PBE gives the (10-10) hexagonal manganese bismuth surface (space group P63/mmc, hexagonal) (7.5 Å thick layer) a WF of 4.36 eV.